Calculated properties

[RPBE//rev-vdW-DF2] reaction Ru(chd)(CO)3* → Ru(chd)(CO)2* + CO* on Ru(0001) precovered with 3.8 NH per nm², 1.59 nm² cell, chd: 1,3-cyclohexadiene: activation energy from the adsorbed reactant = 0.01 eV, energy of the activated complex relative to the reactant in the gas phase = -0.53 eV, TS energy shift, covered minus clean surface, gas-referenced = 0.52 eV
[rev-vdW-DF2] the reaction MoBr4* → MoBr3* + Br* on Mo(110) precovered with 5.3 I per nm², 1.12 nm² cell (remark: this method missed its lab check on clean surfaces' barriers; the layer rearranges into a higher form than its reference, and a lower one may exist; the barrier may be too high, as the path starts above the reactants' lowest state; the barrier may be too low, as DFT didn't follow the whole path): activation energy from the adsorbed reactant = 1.25 eV, Ea of the reverse step, with the products adsorbed apart as the reference = 2.00 eV